At the r²SCAN level, V_O near the m-HfO₂(001)/a-SiO₂ interface (at a depth of 0.2 Å in monoclinic HfO₂ from interface 1) (remark: one site in one model; shallow levels aren't counted; the defect moves or rebonds away from this site) shows a stable charge with the Fermi level at the VBM of monoclinic HfO2 of 2 e and a stable charge with the Fermi level at the CBM of monoclinic HfO2 of -1 e.